At the r2SCAN level, TiSi2 (space group Fddd, orthorhombic) (C54 structure, axes b < a < c, in biaxial tension in (001), equal strains in the plane, free along its normal) shows a distance between the Si-Si neighbours that the load stretches most (at 22% biaxial strain) of 3.555 Å.

At the HSE06 at r2SCAN's lattice level, a pair made of As on the Si site and C on the Si site (As_Si–C_Si) in 4H-SiC (4H polytype, charge +1, C1 symmetry, local vibrational mode: the 3rd highest of 6 found about its light atoms, mostly of atoms other than the defect's C, in a phonon gap) (remark: its lab check passed, but had no case like this; the defect has a further local mode, which wasn't calculated) shows a harmonic wavenumber of 712 cm-1.

At the HSE06 level, interstitial W in rhombohedral Sb2Te3 (space group R-3m) (remark: this charge state isn't settled) shows a distance from the W atom to its nearest neighbour, Sb (charge +2) of 2.72 Å.

At the HSE06 on r2SCAN geometries level, an O atom (bonded to 1 In and 2 Ga; 3.11 Å from the defect) at interstitial H (charge -1; as a hydroxyl; nearest metals Ga at 2.4 Å, Zn at 2.6 Å, In at 2.7 Å, Ga at 2.8 Å and In at 2.9 Å) in a-In–Ga–Zn–O with cation ratio In:Ga:Zn = 3:2:1 (remark: such values missed their lab check; a learned potential made the glass; it may ionize in a larger cell; metals trap two of the electrons, and in HSE06 such forms are almost never as stable as charge +1) shows a quadrupole coupling C_Q of ¹⁷O of 3.78 MHz.

At the PBEsol level, W at the Ru(0001)/Si-terminated 3C-SiC(111) coincidence interface (one solute atom per 0.76 nm², matched at 4:3 surface cells, rotated by 30°, SiC strained by 1.4% and 1.4%) (remark: not checked against measurements; an idealized interface, with no sites tried inside the SiC) shows a segregation energy from a substitutional site in bulk Ru (negative if bound) (most stable site) of -0.38 eV.

According to r2SCAN+rVV10//rev-vdW-DF2, CCO* → C2* + O* on Co(0001) (remark: the same calculation in rev-vdW-DF2 missed its lab check) has an activation barrier from the adsorbed reactant of 1.99 eV.

According to rev-vdW-DF2//r2SCAN+rVV10, the etch step HCl(g) → Cl (on 3 In) + H (on 1 O) (HCl splitting its H-Cl bond, starting over In and O) on In2O3(111) (bixbyite, fluorinated, 3.4 bridging F/nm²) (1.78 nm² cell) (remark: not checked against measurements) has an adsorption energy before reaction (negative if bound) of -0.35 eV and a reaction energy (from the separated reactants to the product) of -1.51 eV.

At the HSE06 level, O vacancy with 2 added F atoms near the amorphous SiO2/amorphous InGaZnO4 interface (0.3 Å into the amorphous SiO2 from interface 1) (remark: one site in one model) shows a net spin moment (charge state +2) of 0.00 μB.

According to HSE06 on r2SCAN geometries, a Ga atom (bonded to 4 O; 3.73 Å from the defect) at interstitial H (charge -1; as H on metal; nearest metals In at 1.8 Å, In at 2.0 Å, Ga at 2.8 Å, In at 3.0 Å and Ga at 3.7 Å) in amorphous oxide of In and Ga in the atomic ratio 3:1 (remark: such values missed their lab check; a learned potential made the glass; usually not the lowest form at this charge) has a quadrupole coupling C_Q of ⁷¹Ga of -15.4 MHz.

At the ωB97M-V//ωB97X-D3(BJ) level, the gas-phase ion-pair formation e⁻ + CHF2I → CHF2⁺ + I⁻ + e⁻ (remark: not checked against measurements) shows a thermochemical threshold energy at 0 K of 7.86 eV.

At the RPBE level, Cl-for-Si substitution at the (103)[010] symmetric tilt grain boundary in MoSi2 with the C11b structure (one solute atom per 0.99 nm²) (remark: not checked against measurements) shows a Rice-Wang change in the work of separation per solute atom (negative if embrittling) (solute at its most stable site on either fracture surface) of -4.02 eV.

According to r2SCAN, Cu transport along the Σ9 (221) symmetric [1-10]-tilt grain boundary in face-centered cubic Au (remark: this method missed its lab check; may depend on the cell's width) has a migration barrier of the Cu interstitial or interstitialcy (along [11-4]) of 0.92 eV.

According to r2SCAN, a Ga atom (with a share of the trapped electrons; neighbours O at 1.92, 1.93, 1.93 and 1.98 Å; nearest metal Ga at 2.78 Å; 1.87 Å from the defect) at an O vacancy (charge 0; the missing O was bonded to 1 In, 1 Ga and 2 Zn; nearest metals Zn at 1.8 Å, Ga at 1.9 Å, In at 2.0 Å, Zn at 2.5 Å and Zn at 3.7 Å) in a-InGaZnO4 cooled at a rate of 270 × 10¹² K/s (remark: such values missed their lab check; a learned potential made the glass; the sign means little, as η is near 1) has a quadrupole coupling C_Q of ⁷¹Ga of 14.3 MHz and a field-gradient asymmetry η of 0.94.

According to transition-state theory on rev-vdW-DF2//r2SCAN+rVV10, MoOCl4 adsorbed on a full inhibitor layer of butylphosphonic acid (bound by BuPO3H2 → PC4H10O3* + ½ H2; 5.9 per nm²) on bare Mo(110) surface (1.54 nm² cell) (remark: not checked against measurements; each molecule is taken to wait as the bound ion; the adsorbed precursor is ionized, so this holds only at about one per cell; with estimated vibrations) has a Arrhenius activation energy of molecular desorption (400 °C) of 1.48 eV, a log10 of the rate constant of molecular desorption in s⁻¹ (250 °C) of 2.3, a log10 of the rate constant of molecular desorption in s⁻¹ (400 °C) of 5.5 and a log10 of the rate constant of molecular desorption in s⁻¹ (550 °C) of 7.5.

According to HSE06, HfO2:(Y,Ta) in the polar Pca2₁ phase, on 6.25% and 6.25% of cation sites respectively (stress-free, one quasi-random Hf28Y2Ta2O64 cell) (remark: not checked against measurements) has a theoretical band gap (counting any defect levels) of 5.42 eV.

At the HISS level, interstitial O2 in amorphous In-Ga-O (In:Ga = 1:5) (at a site beside a void where it rests at charge 0 as a triplet O2 molecule, with O bonded to no metal, and O bonded to no metal) (remark: a learned potential made the glass; not checked against measurements, and a related check on crystals missed; one site in one model) shows an effective correlation energy U of 0.40 eV.

At the RPBE//rev-vdW-DF2 level, the reaction Al(CH3)F2* → Al(CH3)F* + F* on Rh(211) (remark: this method puts whole depositions too far uphill) shows a reaction energy (each species adsorbed separately) of 0.86 eV.

According to scalar-relativistic r2SCAN, an isolated system of one neutral niobium atom and one neutral tantalum atom (lowest electronic state found, the interaction energy over the bare nuclei's repulsion) (remark: not checked against measurements) has a screening function (0.8 Å apart) of 0.0110, a screening function (0.9 Å apart) of 0.00738 and a screening function (1 Å apart) of 0.00490.

According to harmonic transition-state theory on rev-vdW-DF2, the reaction CH3C(CH)NH* → CH3C(CH)N* + H* on Al/Ni-terminated NiAl(110) (remark: this method missed its lab check on barriers) has a log10 of the forward rate constant in s⁻¹ (200 °C) of 0.2, a log10 of the forward rate constant in s⁻¹ (300 °C) of 2.4, a log10 of the forward rate constant in s⁻¹ (400 °C) of 3.9 and a log10 of the backward rate constant in s⁻¹ (300 °C, per site at unit coverages) of 3.2.

At the r2SCAN with a full core hole level, an O atom (neighbours Zn at 1.94 Å (which has 4 O), In at 2.16 Å (6 O), In at 2.17 Å (6 O), In at 2.23 Å (6 O)) in a-In–Ga–Zn–O with cation ratio In:Ga:Zn = 5:1:3 (defect-free, quenched sample 4, 1 eV broadening, energy scale calibrated to ZnO's measured peak) (remark: such values missed their lab check; a learned potential made the glass) shows an onset of the O K-edge absorption (where the cross-section reaches 0.25 Mb) of 532.18 eV, a centroid of the O K-edge absorption (over 528 to 548 eV) of 538.03 eV, a peak energy of the O K-edge absorption (1st of 2 peaks) of 534.0 eV and a peak energy of the O K-edge absorption (2nd of 2 peaks) of 538.8 eV.

According to HSE06-D3//r2SCAN+rVV10, HfCp(NMe2)3 adsorbed on Si0.5Ge0.5(100)-(2×1), with one H on each dimer atom (coverage 0.82 per nm², intact) (remark: not checked against measurements; one random arrangement of the alloy) has an adsorption energy (negative if bound) of -0.82 eV.

At the optB86b-vdW on r2SCAN geometries level, Au on N's site in Mo2N (space group I41/amd) (remark: not checked against measurements; the host's order may not be its lowest; the perfect host can distort, which makes this less sure) shows a solution energy (against bulk Au and N2) of 7.29 eV.

At the optB88-vdW//r2SCAN+rVV10 level, the reaction O-[C8H11O2Si]* + Hf(NMe2)4 → O-Hf(NMe2)3* + [C8H11O2Si]NMe2 (Hf(NMe2)4 = tetrakis(dimethylamido)hafnium) at a full inhibitor layer of trimethoxy(phenyl)silane (bound by SiPh(OMe)3 + H* → SiC8H11O2* + CH4O; 2.1 per nm²), less one molecule per cell, on a-SiO2 with a surface OH coverage of 4.1 per nm² (1.45 nm² cell) (remark: not checked against measurements; from a constrained structure, not a true saddle; one patch of a glass that a learned potential made; the reference layer relaxed to a lower form; the slab has a lower form) shows a transition-state energy (relative to the separated reactants) of -0.19 eV and an activation barrier (from the adsorbed state) of 1.16 eV.

At the r2SCAN level, a pair made of Al on the Y site and H in an interstitial position (Al_Y–H_i) in cubic Y2O3 (space group Ia-3, cubic) (in its lowest form at each charge) (remark: one charge would lose its carrier to a band; not checked against measurements) shows a transition level above valence band (+2/+1) of 0.00 eV, a pressure coefficient of the transition level's height above the valence band (+2/+1) of -14 meV/GPa and a pressure coefficient of the transition level's depth below the conduction band (+2/+1) of 41 meV/GPa.

According to ωB97M-V/SMD//B3LYP-D4, the fourth transition state in the aqueous cleavage of the Si-N bond of Si(NHSiH3)2F-NHSiH3 (a cluster model of silicon nitride) by HF with HCl (3 further explicit waters, etchant at 1 mol/L, its parts already together, associative path; at this point: H transfer) has a Si-N Wiberg bond order (bond to the leaving group) of 0.43, an intrinsic atomic orbital charge on the central Si of 1.83 e and an intrinsic atomic orbital charge on the leaving N of -0.92 e.

According to r2SCAN+rVV10, tetragonal P42/nmc HfO2 with Sb substituting 18.8% of the cation sites and charge-compensating vacancies on 4.69% of the O sites (stress-free, one quasi-random Hf26Sb6O61 cell) (remark: the tetragonal cell is distorted, and is tetragonal only on average) has a density of 9.666 g/cm³ and an effective polar phonon frequency of 255 cm-1.

At the scalar-relativistic r2SCAN level, an isolated system of one neutral calcium atom and one neutral lutetium atom (lowest electronic state found, spin-unrestricted) shows an expectation value of S² (0.3 Å apart) of 3.76, an expectation value of S² (0.35 Å apart) of 3.76, an expectation value of S² (0.4 Å apart) of 3.76, an expectation value of S² (0.45 Å apart) of 0.78, an expectation value of S² (0.5 Å apart) of 0.77 and an expectation value of S² (0.6 Å apart) of 3.76.

At the r2SCAN+rVV10//rev-vdW-DF2 level, cleavage of hydrogen from surface-bound MoO(OH)Br2, with MoO2Br2 and H both staying adsorbed, on Mo3Si(110) terminated by silicon (remark: the same calculation in rev-vdW-DF2 missed its lab check) shows an activation barrier from the adsorbed reactant of 1.30 eV.

According to r2SCAN-D4//ωB97X-D3(BJ), the gas-phase dissociative ionization e⁻ + IrCp(py) → Ir(py)⁺ + Cp + 2 e⁻ (py: pyridine) (remark: not checked against measurements) has a thermochemical threshold energy at 0 K of 11.57 eV.

According to ωB97M(2)//PBE0-D3(BJ), the gas-phase reaction AgCl(py) → AgCl + pyridine (py: pyridine) (remark: not checked against measurements) has a bond dissociation enthalpy at 298 K of 138.8 kJ/mol.

According to r2SCAN+rVV10, the band of the umbrella of GeH3 bonded to Ge (one mode per cell) at the reacting site before the step GeH3* → GeH* + H2(g) (at two bonded surface atoms (Ge-GeH3 and Ge-H)) on otherwise H-covered Ge(110) (1.4 nm² cell) (remark: not checked against measurements; this method's intensities are noisy on Si and Ge, and weak ones by twofold or more) has an infrared intensity (per cell, field normal to the surface) of 85 km/mol.

At the CCSD(T)//ωB97X-D3(BJ) level, the gas-phase dissociative electron attachment e⁻ + c-C3F6O → C3F5O⁻ (SMILES FC(F)(F)[C]1OC1(F)F) + F (parent molecule: hexafluoropropylene oxide) (remark: not checked against measurements) shows a thermochemical threshold energy at 0 K of 2.37 eV.